Calculated properties

| Compound | Space group | Case | Theory | Computed band gap [eV] | lab value |
|---|---|---|---|---|---|
| Mg₂GeO₄ | Fd3̄m, #227 | - | SCAN0 | 6.60 | Mg2GeO4 (spinel, Fd-3m): optical gap 5.1 eV (film, spectroscopic ellipsometry) |
| SrCu₃(112̄0) | R3̄m, #166 | 8.3 Å thick layer | N12-SX | 0.00 | - |